At the hybrid DFT (HSE06) level, Hg3MgS2Te2 (space group R3m) (+2% biaxial strain parallel to (0001)) shows a strain energy per atom of 5.779 meV/atom and a ⟨σ∥⟩ (tension positive) of 1.498 GPa.
According to PET-OMat-S (machine-learned potential), BaTiF6 (space group R-3m) (+1.2% uniaxial strain along [11-20]) has a strain energy per atom of 0.377 meV/atom and a σ_uniaxial (tensile > 0) of 0.666 GPa.
At the DFT (r2SCAN) level, AlAs3Ga3N (space group Pm) (ε_biax = +1% in the (001) plane, all other strains zero) shows a strain energy per atom of 2.568 meV/atom and a ⟨σ∥⟩ (tension positive) of 2.091 GPa.
At the EAM (force field) level, CoTa2 (space group I4/mcm) (-1% biaxial strain parallel to (110)) shows a strain energy per atom of 2.537 meV/atom and a ⟨σ∥⟩ (tension positive) of -2.616 GPa.
According to DFT (r2SCAN), Pb5SrTe6 (space group C2/m) (+3% biaxial strain parallel to (010)) has a strain energy per atom of 14.43 meV/atom and a ⟨σ∥⟩ (tension positive) of 2.075 GPa.
At the PET-OMAD-S+D3(BJ) (machine-learned potential) level, S2Sb2Te (space group R-3m) (-0.75% biaxial strain parallel to (0001)) shows a strain energy per atom of 0.502 meV/atom and a ⟨σ∥⟩ (tension positive) of -0.447 GPa.
According to Stillinger-Weber (force field), Cd3SSe4Zn2 (space group Imm2) (+0.75% biaxial strain parallel to (001)) has a strain energy per atom of 0.880 meV/atom and a ⟨σ∥⟩ (tension positive) of 0.744 GPa.
According to DFT (PBEsol), wurtzite BP (space group P63mc) (-2% biaxial strain in the (0001) plane) has a strain energy per atom of 14.30 meV/atom and a ⟨σ∥⟩ (tension positive) of -10.25 GPa.